First-principles data

transition-state theory on optB88-vdW//r2SCAN+rVV10 predicts that the reaction Ru(dmbd)(CO)3 → Ru(dmbd)(CO)2* + CO (Ru(dmbd)(CO)3 = tricarbonyl(2,3-dimethylbutadiene)ruthenium) at a full inhibitor layer of bis(dimethylamino)dimethylsilane (bound by SiMe2(NMe2)2 + H* → SiC4H12N* + C2H7N; 2.1 per nm²) on amorphous SiO2 with 4.1 OH per nm² (1.45 nm² cell, gas at 10 Pa) (remark: not checked against measurements; one patch of a glass that a learned potential made; the slab has a lower form; with estimated vibrations) has a log10 of the rate constant of the reaction from the adsorbed state in s⁻¹ (250 °C) of -10.6.
transition-state theory on HSE06-D3(BJ)//r2SCAN+rVV10 predicts that the reaction ZrCp(NMe2)3 → ZrC11H23N3* (in which the surface's N-Si bond parts; ZrCp(NMe2)3 = (cyclopentadienyl)tris(dimethylamido)zirconium) on amorphous Si₃N₄ film surface with NH₂ and NH site densities of 4.3 and 4.3 nm⁻², respectively (A = 1.16 nm², P = 10 Pa) (remark: r2SCAN+rVV10 missed its lab check on sticking probabilities; its edge-sharing tetrahedra may be unusually reactive; one patch of a glass that a learned potential made; the slab has a lower form; with estimated vibrations) has a log10 of the rate constant of the reaction from the adsorbed state in s⁻¹ (250 °C) of -4.7.
transition-state theory on rev-vdW-DF2//r2SCAN+rVV10 predicts that the reaction SiH2(NEt2)2 → C8H21N2Si* + H* (by C-H scission; SiH2(NEt2)2 = bis(diethylamino)silane) on clean Cu(111) (A = 1.48 nm², P = 10 Pa) (remark: this method missed its lab check on sticking probabilities; with estimated vibrations) has a log10 of the rate constant of the reaction from the adsorbed state in s⁻¹ (250 °C) of 5.3.
transition-state theory on optB88-vdW//r2SCAN+rVV10 gives the reaction O-H* + MoCl5 → O-MoCl4* + HCl at a full inhibitor layer of aniline (bound by aniline + OH* → C6H6N* + H2O; 4.5 per nm²), less one molecule per cell, on amorphous Al₂O₃ surface bearing 7.2 OH groups per nm² (A = 1.11 nm², P = 10 Pa) (remark: not checked against measurements; a surface atom is drawn up, over an unknown barrier; an unconfirmed saddle; one patch of a glass that a learned potential made; the slab has a lower form; with estimated vibrations) a log10 of the rate constant of the reaction from the adsorbed state in s⁻¹ (400 °C) of -3.5.
transition-state theory on HSE06-D3(BJ)//r2SCAN+rVV10 predicts that the reaction O-[C6H11]* + HfCl4 → O-HfCl3* + [C6H11]Cl at a full inhibitor layer of 3-hexyne (bound by hexyne + H* → C6H11*; 2.5 per nm²), less one molecule per cell, on amorphous HfO₂ surface bearing 6.7 OH groups per nm² (A = 1.19 nm², P = 10 Pa) (remark: not checked against measurements; one patch of a glass that a learned potential made; with estimated vibrations) has a log10 of the rate constant of the reaction from the adsorbed state in s⁻¹ (250 °C) of -7.1.
transition-state theory on optB88-vdW//r2SCAN+rVV10 gives the reaction [C4H9S]* + HfCp(OMe)3 → OMe* + [C4H9S]Hf(C5H5)(OMe)2 (HfCp(OMe)3 = (cyclopentadienyl)trimethoxohafnium) at a full inhibitor layer of butanethiol (bound by BuSH → C4H9S* + ½ H2; 5.7 per nm²), less one molecule per cell, on clean Ru(0001) (A = 1.57 nm², P = 10 Pa) (remark: not checked against measurements; from a constrained structure, not a true saddle; the true top may be higher; with estimated vibrations) a log10 of the rate constant of the reaction from the adsorbed state in s⁻¹ (250 °C) of -22.9.
transition-state theory on rev-vdW-DF2//r2SCAN+rVV10 gives the reaction [C4H9S]* + Ru(tmm)(CO)3 → [C4H9S]Ru(tmm)(CO)2* + CO (Ru(tmm)(CO)3 = tricarbonyl(trimethylenemethane)ruthenium) at a full inhibitor layer of butanethiol (bound by BuSH → C4H9S* + ½ H2; 5.4 per nm²), less one molecule per cell, on clean Pt(111) (A = 1.67 nm², P = 10 Pa) (remark: not checked against measurements; from a constrained structure, not a true saddle; the true top may be higher; with estimated vibrations) a log10 of the rate constant of the reaction from the adsorbed state in s⁻¹ (250 °C) of -13.6.
transition-state theory on rev-vdW-DF2//r2SCAN+rVV10 gives the reaction [C4H9S]* + Mo(MeCp)(CO)2(NO) → [C4H9S]Mo(MeCp)(CO)(NO)* + CO (Mo(MeCp)(CO)2(NO) = dicarbonyl(methylcyclopentadienyl)(nitrosyl)molybdenum) at a full inhibitor layer of butanethiol (bound by BuSH → C4H9S* + ½ H2; 5.6 per nm²), less one molecule per cell, on clean TiN(100) surface (A = 1.78 nm², P = 10 Pa) (remark: not checked against measurements; an unconfirmed saddle; other bonds change too; the reference layer relaxed to a lower form; with estimated vibrations) a log10 of the rate constant of the reaction from the adsorbed state in s⁻¹ (250 °C) of -13.1.
transition-state theory on optB88-vdW//r2SCAN+rVV10 gives the reaction O-H* + Ru(EtCp)2 → O-Ru(EtCp)* + EtCpH (Ru(EtCp)2 = bis(ethylcyclopentadienyl)ruthenium) at a full inhibitor layer of (dimethylamino)trimethylsilane (bound by SiMe3(NMe2) + H* → SiC3H9* + C2H7N; 3.4 per nm²), less one molecule per cell, on Si(100)-(2×1), with one OH and one H on each dimer, and every OH on the same side of the row (1.18 nm² cell, gas at 10 Pa) (remark: not checked against measurements; a higher saddle may lie on the way; a spectator ligand has slipped on or left its metal; an unconfirmed saddle; with estimated vibrations) a log10 of the rate constant of the reaction from the adsorbed state in s⁻¹ (250 °C) of -24.4.
transition-state theory on rev-vdW-DF2//r2SCAN+rVV10 gives the reaction [C5H14NSi]* + Zr(NMe2)4 → NMe2* + [C5H14NSi]Zr(NMe2)3* (Zr(NMe2)4 = tetrakis(dimethylamido)zirconium) at a full inhibitor layer of (dimethylamino)trimethylsilane (bound by SiMe3(NMe2) → SiC5H14N* + ½ H2; 2.0 per nm²) on clean W(110) (A = 1.48 nm², P = 10 Pa) (remark: not checked against measurements; with estimated vibrations) a log10 of the rate constant of the reaction from the adsorbed state in s⁻¹ (250 °C) of -12.3.
transition-state theory on optB88-vdW//r2SCAN+rVV10 gives the reaction TiCl4 → TiCl3* + Cl* (with one of the surface's OH pulled off it and onto the Ti, so that the unit has no bond to the surface) on Cu₂O(100) slab with 5.6 bridge-bonded OH per nm² (native Cu oxide model) (A = 1.43 nm², P = 10 Pa) (remark: r2SCAN+rVV10 missed its lab check on sticking probabilities; includes a rearrangement of the surface) a log10 of the rate constant of the reaction from the adsorbed state in s⁻¹ (250 °C) of 12.1.
transition-state theory on rev-vdW-DF2//r2SCAN+rVV10 gives the reaction O-H* + MoO2Cl2 → O-MoOCl2(OH)* on amorphous InGaZnO4 with 6.9 OH per nm² (1.16 nm² cell, gas at 10 Pa) (remark: this method missed its lab check on sticking probabilities; a lower path may exist; one patch of a glass that a learned potential made; the adsorbed molecule has a nearly broken bond; the slab has a lower form; with estimated vibrations) a log10 of the rate constant of the reaction from the adsorbed state in s⁻¹ (250 °C) of 6.9.
transition-state theory on optB88-vdW//r2SCAN+rVV10 predicts that the reaction O-H* + MoOF4 → O-MoF4(OH)* on amorphous MoO3 with 4.1 OH per nm² (a model of molybdenum's native oxide) (1.46 nm² cell, gas at 10 Pa) (remark: r2SCAN+rVV10 missed its lab check on sticking probabilities; an upper limit; from a constrained structure, not a true saddle; one patch of a glass that a learned potential made; with estimated vibrations) has a log10 of the rate constant of the reaction from the adsorbed state in s⁻¹ (250 °C) of 4.3.